Simulation summary

Compound & Space group & Functional & Remark & Formation energy from the elements [eV per atom] & expt. \\
\hline
CaPS₂Br & C2/m & rev-vdW-DF2 & - & -1.15 & - \\
NaCuHgGeSSe₃ & P1 & PBEsol & - & -0.40 & - \\
Y₂AlC & R-3m & LDA & - & -0.28 & - \\
Ti₃Ta₃Si₄ & Amm2 & SCAN & doubtful: it includes the strain energy of another functional's geometry & -0.72 & - \\
ZnCd₅Te₆ & P31m & r²SCAN & - & -0.56 & - \\
Ba₂ZrS₂Te₂ & I4/mmm & HSE06 & doubtful: it includes the strain energy of another functional's geometry & -1.94 & - \\
BaSr7Au4 & P3m1 & SevenNet-l3i5 (machine-learned potential) & - & -0.59 & - \\
CGe₂Si₂ & R3m & LDA & doubtful: it includes the strain energy of another functional's geometry & 0.42 & - \\
Cs₃KBeBi₂ & R3m & PET-OMat-S (machine-learned potential) & - & -0.25 & - \\
In₃PtSn₈ & Pm-3m & SevenNet-l3i5 (machine-learned potential) & - & -0.02 & - \\
Na₅H₄F & R-3m & PBEsol+D3(BJ) & doubtful: it includes the strain energy of another functional's geometry & -0.77 & - \\
TiNbRu3Al & Amm2 & MACE-MPA-0 (machine-learned potential) & - & -0.64 & - \\
LiSbTe₂ & R-3m & HSE06 & - & -0.49 & - \\
Mn2CuGe & P4/mmm & N12 & - & -0.10 & - \\
Ba4MgCdBi4 & Cm & PBEsol & - & -0.82 & - \\
Pb₅SnS₆ & C2/m & SCAN & doubtful: it includes the strain energy of another functional's geometry & -0.59 & - \\
MgZnCdO₃ & P1 & r²SCAN & - & -1.87 & - \\
Rb₂LaBiTe₄ & P2/m & r²SCAN & - & -1.24 & - \\
AgInSb & P4/nmm & rSCAN & - & 0.07 & - \\
Pd₃AuInSn & P3m1 & r²SCAN+SOC & doubtful: it includes the strain energy of another functional's geometry & -0.45 & - \\
Sn₃S₂Se₂Te₂ & P3m1 & rVV10 & - & -0.24 & - \\
KrH₂ & P4₂/mnm & r²SCAN+rVV10 & - & 0.02 & - \\
TiAs₂O₆F₂ & P-3m1 & optB86b-vdW & doubtful: it includes the strain energy of another functional's geometry & -1.94 & - \\
half-Heusler MgPtSn & - & r²SCAN & - & -0.73 & - \\
Ni₃Sb & Pm-3m & RPA@PBEsol & doubtful: it includes the strain energy of another functional's geometry & -0.14 & Ni3Sb (δ, Pmmn): formation enthalpy -75.3 kJ/mol, or -0.195 eV/atom \\
Sc₂GeTe & R3m & r²SCAN & - & -1.13 & - \\
LiNi₂IO₆ & R3 & r²SCAN & - & -1.04 & - \\
Hf₄GaPbAs₆ & I-42m & HSE06 & - & -0.67 & - \\
La₂PdCu & P4/mmm & PBEsol & - & -0.38 & - \\
ScNi4Ga & Cmmm & optB86b-vdW & - & -0.46 & - \\
LuSc₂AlO₆ & R3 & PBEsol & - & -3.41 & - \\
ordered Cd₀.₅Mg₀.₅S₀.₅Se₀.₅ & R3m & PBEsol & - & -0.96 & - \\